{"formula": "AlBr4I2Mo", "sg": "No. 26", "xc": "r²SCAN+U+rVV10", "E_f [eV per atom]": -0.89}
{"formula": "B6FeV2", "sg": "No. 166", "xc": "PBE", "volume per atom [Å3/atom]": 7.8}
{"formula": "B2NdRu", "sg": "No. 62", "xc": "PBE", "E_f [eV per atom]": -0.43}
{"formula": "BiLaLu2O6", "sg": "No. 146", "xc": "PBE", "mass per unit volume [g cm⁻³]": 8.54, "energy above the convex hull of competing phases [meV per atom]": 48, "cohesive energy [eV per atom]": 6.26}
{"formula": "CFe8", "sg": "No. 139", "xc": "r2SCAN", "mass per unit volume [g cm⁻³]": 7.58, "cohesive energy [eV per atom]": 4.94, "DOS at EF [per eV per atom]": 0.463}
{"formula": "B5GdIr4", "sg": "No. 81", "xc": "r2SCAN", "volume per atom [Å3/atom]": 12.6}
{"formula": "Cl4CrK2", "sg": "No. 64", "xc": "r²SCAN+rVV10", "E_f [eV per atom]": -1.96, "expt.": "Cl4CrK2 (phase not stated): formation enthalpy -303.6 kcal/mol"}
{"formula": "Br6CsRu", "sg": "No. 166", "xc": "r²SCAN+rVV10", "mass per unit volume [g cm⁻³]": 4.60, "energy above the convex hull of competing phases [meV per atom]": 44, "cohesive energy [eV per atom]": 2.79}
{"formula": "Sc2IrO6", "sg": "P42/mnm", "xc": "r2SCAN", "net magnetic moment μ [μ_B/atom]": 0.00}
{"formula": "Cl3TlZn", "sg": "No. 63", "xc": "r²SCAN+rVV10", "E_f [eV per atom]": -1.33}
{"formula": "BaHgSn", "sg": "No. 186", "xc": "r²SCAN+rVV10", "B0 [GPa]": 37}
{"formula": "N2Se10Sn5", "sg": "No. 82", "xc": "r2SCAN", "net magnetic moment μ [μ_B/atom]": 0.00}
{"formula": "Co3Ge2Mn2Ni", "sg": "No. 115", "xc": "r2SCAN", "volume per atom [Å3/atom]": 11.8}
{"formula": "GeO6Pb2Si", "sg": "No. 11", "xc": "r2SCAN", "net magnetic moment μ [μ_B/atom]": 0.00}
{"formula": "F6GaRbZn", "sg": "No. 74", "case": "NM calculation", "xc": "r²SCAN+U", "mass per unit volume [g cm⁻³]": 4.14}
{"formula": "CaFeF6", "sg": "P-1", "xc": "r²SCAN+U", "remark": "the magnetic order is undecided", "largest atomic magnetic moment [μB]": 3.29, "magnetisation μ0M [T]": 0.00, "energy gain of the FM state over the most stable alternative spin configuration [meV per magnetic atom]": -0.5}